Computed values

Q: What does MACE-MPA-0 (machine-learned potential) give for orthorhombic NbMoB4 (space group Pmmm)?
A: The lowest zone-centre optic mode frequency (negative when imaginary) is 106.0 cm⁻¹.

Q: What does EAM (force field) give for Fe2CoNi (space group P4/mmm) (on the lattice of Fe2CoPd)?
A: The lowest zone-centre optic mode frequency (negative when imaginary) is 147.6 cm⁻¹.